Zr2PSe2 (space group C2/m) by rVV10 -> average DOS within approximately ±0.4 eV of the Fermi level 0.340 states/eV per atom, Γ-point frequency of the computational cell's topmost phonon branch 353.4 1/cm
tetragonal ordered Sc4ZrZn0.5Hg0.5 (space group #139) by DFT-HSE06 -> average DOS within approximately ±0.4 eV of the Fermi level 0.962 states/eV per atom
orthorhombic Mg3La3Cu2AuZn3 (space group #44) by BEEF-vdW -> average DOS within approximately ±0.4 eV of the Fermi level 0.608 states/eV per atom, mixing energy relative to MgLaCuZn and MgLaAuZn in the F-43m structure 1.715 meV/atom
orthorhombic MgRuO4 (space group #30), under biaxial strain of +1.6% in the (001) plane by SCAN -> average DOS within approximately ±0.4 eV of the Fermi level 0.621 states/eV per atom
GdOs2Si2 (space group I4/mmm) by DFT-PBEsol -> average DOS within approximately ±0.4 eV of the Fermi level 0.610 states/eV per atom, Γ-point frequency of the computational cell's topmost phonon branch 422.6 1/cm, largest atomic spin magnetic moment 6.950 Bohr magnetons
tetragonal RuAl2 (space group #123) by DFT-r2SCAN -> average DOS within approximately ±0.4 eV of the Fermi level 0.372 states/eV per atom, Γ-point frequency of the computational cell's topmost phonon branch 411.2 1/cm
tetragonal TaRhAuMn (space group #119) by DFT-PBEsol -> average DOS within approximately ±0.4 eV of the Fermi level 0.636 states/eV per atom, Hill-averaged shear modulus GH 100.8 GPa, Young's modulus (Voigt–Reuss–Hill average) 262.4 GPa, Γ-point frequency of the computational cell's topmost phonon branch 217.6 1/cm, largest atomic spin magnetic moment 2.904 Bohr magnetons, Poisson's ratio (Hill) 0.302
monoclinic HfZr5Ga3N3 (space group #8) by r2SCAN+rVV10+SOC -> average DOS within approximately ±0.4 eV of the Fermi level 0.361 states/eV per atom